Calculated properties

1. As1 Na2 Tl1 [#225]: r2SCAN meta-GGA ρ 5.71 g/cm3, E_hull (compound itself excluded from the hull) 50 meV atom⁻¹, cohesive energy 2.13 eV per atom
2. Bi3 Se4 [#166]: r²SCAN+rVV10 ρ 7.69 g/cm3, E_hull (compound itself excluded from the hull) 76 meV atom⁻¹, cohesive energy 2.98 eV per atom, total density of states (TDOS) at EF 0.37 per eV per atom
3. Nb1 Pd1 Si1 [#62]: r2SCAN meta-GGA ρ 8.36 g/cm3, cohesive energy 5.78 eV per atom, total density of states (TDOS) at EF 0.553 per eV per atom
4. HgSn5 [P6/mmm]: r2SCAN meta-GGA ρ 8.17 g/cm3, E_hull (compound itself excluded from the hull) 194 meV atom⁻¹, cohesive energy 2.60 eV per atom, total density of states (TDOS) at EF 0.42 per eV per atom
5. Ac2 Cl1 Te3 [#14]: r²SCAN+D4 ρ 7.38 g/cm3, E_hull (compound itself excluded from the hull) 4 meV atom⁻¹
6. Ge1 Ru2 Ta1 [#12]: r2SCAN meta-GGA ρ 12.87 g/cm3, E_hull (compound itself excluded from the hull) 21 meV atom⁻¹, cohesive energy 6.52 eV per atom, total density of states (TDOS) at EF 0.03 per eV per atom
7. As1 Bi1 Pb1 Te1 [#123]: vdW-DF3-opt2 ρ 8.39 g/cm3, E_hull (compound itself excluded from the hull) 123 meV atom⁻¹, total density of states (TDOS) at EF 0.10 per eV per atom
8. NaSnO(PO4) [C2/c]: DFT-LDA ρ 4.52 g/cm3
9. ordered Ta0.5Nb0.5B2 [#47]: r2SCAN meta-GGA ρ 9.57 g/cm3, E_hull (compound itself excluded from the hull) 30 meV atom⁻¹, cohesive energy 7.25 eV per atom, total density of states (TDOS) at EF 0.33 per eV per atom
10. Ba1 Cl6 Pb2 [#189]: r²SCAN+rVV10 ρ 5.32 g/cm3, E_hull (compound itself excluded from the hull) 33 meV atom⁻¹, cohesive energy 3.76 eV per atom
11. F1 I1 Sn1 [#156]: r2SCAN meta-GGA ρ 5.64 g/cm3, E_hull (compound itself excluded from the hull) 133 meV atom⁻¹, cohesive energy 3.14 eV per atom
12. Co1 Ge3 Tc4 [#123]: r2SCAN meta-GGA ρ 10.27 g/cm3, cohesive energy 5.23 eV per atom, total density of states (TDOS) at EF 0.476 per eV per atom
13. Bi2 Li1 Pt1 [#164]: r2SCAN meta-GGA ρ 11.05 g/cm3, E_hull (compound itself excluded from the hull) -18 meV atom⁻¹, cohesive energy 3.38 eV per atom, total density of states (TDOS) at EF 0.29 per eV per atom
14. Al1 B1 Li2 S4 [#82]: r2SCAN meta-GGA ρ 2.15 g/cm3, E_hull (compound itself excluded from the hull) 26 meV atom⁻¹, cohesive energy 4.26 eV per atom
15. Ac2Hg2TlGa5 [P-4m2]: r2SCAN meta-GGA ρ 9.85 g/cm3, E_hull (compound itself excluded from the hull) 37 meV atom⁻¹, cohesive energy 2.89 eV per atom, total density of states (TDOS) at EF 0.14 per eV per atom
16. Ge2 Pt1 [#225]: GGA-PBEsol ρ 10.47 g/cm3, total density of states (TDOS) at EF 0.41 per eV per atom
17. RbTiF5 [C2/m]: r2SCAN meta-GGA ρ 3.49 g/cm3, E_hull (compound itself excluded from the hull) 44 meV atom⁻¹, cohesive energy 4.96 eV per atom
18. Ge2 Mg1 O8 Sr3 [#15]: r2SCAN meta-GGA ρ 4.91 g/cm3, cohesive energy 5.39 eV per atom
19. TiRh5Ir4 [P4/mmm]: r2SCAN meta-GGA ρ 15.79 g/cm3, E_hull (compound itself excluded from the hull) 12 meV atom⁻¹, cohesive energy 6.35 eV per atom, total density of states (TDOS) at EF 0.98 per eV per atom
20. As3 P1 S6 [#1]: r²SCAN+D4 ρ 3.07 g/cm3
21. SrMg2MoN4 [I-42m]: r2SCAN meta-GGA ρ 4.33 g/cm3, E_hull (compound itself excluded from the hull) 52 meV atom⁻¹, cohesive energy 4.74 eV per atom
22. Ba1 H3 Rh1 [#221]: r2SCAN meta-GGA ρ 6.77 g/cm3, cohesive energy 3.41 eV per atom, total density of states (TDOS) at EF 0.20 per eV per atom
23. C4 Lu2 Rh1 Sc1 [#71]: r2SCAN meta-GGA ρ 9.09 g/cm3, E_hull (compound itself excluded from the hull) 39 meV atom⁻¹, cohesive energy 6.62 eV per atom, total density of states (TDOS) at EF 0.29 per eV per atom
24. Ge1 Li2 N2 [#122]: r2SCAN meta-GGA ρ 3.72 g/cm3, cohesive energy 3.89 eV per atom